Calculated properties

With RPBE, we obtain for H at the Σ3(110) twist GB in bcc Mo (1.19 solutes per nm² of boundary) (remark: the same calculation in r2SCAN missed its lab check) a segregation energy from its most stable site in bulk Mo (negative if bound) (most stable site) of -0.52 eV.